Calculated properties

Compound; Symmetry; System; Method; Remark; Result
O10 Ta3 V1; No. 6; -; DFT (LDA); doubtful; me* 2.58 m0
PbAl2ZrO6; R32; -; DFT (PBE); -; "density ρ 6.891 g/cm3; mean nearest-neighbor separation 1.992 angstrom; cell length a 5.349 angstrom; lattice constant c 13.08 angstrom; average Pb-site bond length (3 nearest neighbors) 2.415 angstrom"
ordered Ta0.5Nb0.5V2; No. 216; -; SevenNet-0 (machine-learned potential); without LO-TO splitting; maximum zone-center phonon frequency (no LO-TO splitting) 164 cm⁻¹
ordered Cr2S1.5Se1.5; No. 146; -0.8% uniaxial strain along [0001]; DFT (PBEsol); -; "maximum site-projected spin moment 2.585 μ_B; E_strained − E_unstrained 0.294 meV per atom; uniaxial stress (tension positive) -0.609 GPa"
Cu1 Ni1 Ru1; No. 156; -; SevenNet-0 (machine-learned potential); -; "C44 54.85 GPa; Poisson's ratio (Voigt–Reuss–Hill average) 0.366; polycrystalline longitudinal sound velocity 4.754 km s⁻¹; transverse wave speed cT in a polycrystalline solid 2.188 km s⁻¹; Debye temperature from elastic constants 317.8 K"
Hf2Zr2CN3; R3m; +3% uniaxial strain along [0001]; DFT (PBEsol); -; "DOS within ~0.2 eV of EF 0.273 states/eV per atom; E_strained − E_unstrained 11.82 meV per atom; uniaxial stress (tension positive) 10.99 GPa"
cubic rubidium hexabromostannate; -; at 3 GPa; DFT (LDA); -; average volume per atom 28.0 Å3/atom
Co1 Mn2 O3; No. 164; -; SevenNet-0 (machine-learned potential); without LO-TO splitting; maximum zone-center phonon frequency (no LO-TO splitting) 426 cm⁻¹